DFT results

Cu3RhF8 [C222]; r²SCAN; volume: 13.1 Å3/atom
AgVF6 [R-3m]; r²SCAN; shortest V–F distance: 1.78 Å; shortest Ag–F distance: 2.64 Å
KLaSiTe4 [P2_1]; r²SCAN+rVV10; E_form: -1.05 eV per atom
Rh2Ga5 [C2/c]; r²SCAN; real dielectric function ε1(633 nm): 2.7; imaginary part of the relative permittivity at 633 nm: 26
Ir2VSi [P4/mmm]; r²SCAN; absorptive part of the interband relative permittivity at 0.5 eV: 44; absorptive part of the interband relative permittivity at 0.75 eV: 15; absorptive part of the interband relative permittivity at 1 eV: 10; absorptive part of the interband relative permittivity at 1.25 eV: 12; absorptive part of the interband relative permittivity at 1.5 eV: 13; absorptive part of the interband relative permittivity at 2 eV: 21
Mo2Ni5Ir2 [P-1], 193Ir Mössbauer spectrum; r²SCAN; Ir Mössbauer isomer shift with respect to iridium metal: 1.20 mm/s
Zn2P2O7 [P-1]; r²SCAN; B/G ratio: 1.98; speed of sound (longitudinal): 6.08 km/s; S-wave velocity VS: 3.34 km/s; vm: 3.72 km/s; ΘD: 498 K; minimum lattice thermal conductivity κ_min: 1.4 W/m-K
In2PoS4 [I4/m]; r²SCAN+rVV10; E_form: -0.54 eV per atom
Mg3Rh2IrIn3 [P-62m]; r²SCAN; ħω_p: 4.82 eV; Fermi velocity vF (rms): 5.94 ×10⁵ m/s; product of electrical resistivity ρ and carrier mean free path λ: 13.1 ×10⁻¹⁶ Ω m²; ωp,min: 3.83 eV; largest intraband plasma frequency: 5.25 eV; ρλ along the most favorable axis: 11.4 ×10⁻¹⁶ Ω m²
PdInSn [Fmmm]; r²SCAN; n(Sn 5s) per atom summed over filled states: 1.5; centroid of the occupied Sn 5s PDOS (EF = 0): -7.05 eV; n(Sn 5p) per atom summed over filled states: 2.4; centroid of the occupied Sn 5p PDOS (EF = 0): -3.59 eV
Sr2NiPd4Sn3 [P-4m2]; r²SCAN; magnitude of the spin contribution to the nickel magnetic moment in the presence of SOC: 0.70 μB
Bi4MnFe3O12 [P1]; r²SCAN+U; m*h (29° off [1−1−1]): 2.9 m0; m*h (18° off [1−11]): 8.4 m0; m*h (19° off [11−1]): 20 m0
CaAu2Zn2 [I4/mmm]; r²SCAN; n(Au 5d) per atom summed over filled states: 9.8; centroid of the occupied Au 5d PDOS (EF = 0): -4.79 eV; n(Zn 3d) per atom summed over filled states: 10; centroid of the occupied Zn 3d PDOS (EF = 0): -7.58 eV
Pt2TiS6 [C2/m]; r²SCAN; r2SCAN band gap without spin-orbit coupling: 0.74 eV
La2AgSn3 [Fmmm]; r²SCAN; absorptive part of the interband relative permittivity at 0.5 eV: 28; absorptive part of the interband relative permittivity at 0.75 eV: 27; absorptive part of the interband relative permittivity at 1 eV: 27; absorptive part of the interband relative permittivity at 1.25 eV: 27; absorptive part of the interband relative permittivity at 1.5 eV: 27; absorptive part of the interband relative permittivity at 2 eV: 19
Mg8In2Bi [C2/m]; r²SCAN; absorptive part of the interband relative permittivity at 3 eV: 7.2; absorptive part of the interband relative permittivity at 5 eV: 1.6
Rh2InSi2 [I4/mmm]; r²SCAN; average imaginary part of the interband relative permittivity (800–2500 nm): 21
PtSn2Bi2Se2 [C2/m]; r²SCAN+rVV10; n(Pt 5d) per atom summed over filled states: 9.0; centroid of the occupied Pt 5d PDOS (EF = 0): -3.68 eV; n(Sn 5s) per atom summed over filled states: 1.6; centroid of the occupied Sn 5s PDOS (EF = 0): -6.81 eV; n(Sn 5p) per atom summed over filled states: 2.3; n(Bi 6s) per atom summed over filled states: 1.9
TiMo2Cr [F-43m]; r²SCAN; ħω_p: 5.31 eV; Fermi velocity vF (rms): 4.48 ×10⁵ m/s; product of electrical resistivity ρ and carrier mean free path λ: 8.26 ×10⁻¹⁶ Ω m²
MnCoGe [P-62m]; r²SCAN; mean net atomic charge of Mn from Bader analysis: 0.73 e; mean net atomic charge of Co from Bader analysis: -0.15 e; mean net atomic charge of Ge from Bader analysis: -0.58 e
Hf2Ni3Ag [P4mm]; r²SCAN; absorptive part of the interband relative permittivity at 3 eV: 21; absorptive part of the interband relative permittivity at 5 eV: 9.4
NaMgHgF5 [C2/c]; HSE06; theoretical smallest direct band-gap energy Eg,dir: 4.58 eV; theoretical Eg^SOC: 4.39 eV; theoretical direct band gap with SOC: 4.41 eV
CaLa2Ga2 [P4/mbm]; r²SCAN; Vzz at the Ca nucleus: 3.36 ×10²¹ V/m²; quadrupole asymmetry parameter for calcium: 0.00; magnitude of e²qQ/h at the Ca site: 3.31 MHz; max. NQR freq. (Ca): 0.710 MHz; Vzz at the La nucleus: 14.6 ×10²¹ V/m²; quadrupole asymmetry parameter for lanthanum: 0.32
C10H10F6N2PPd [P-1]; r²SCAN+rVV10; energy separation between the two highest valence bands: 0.45 eV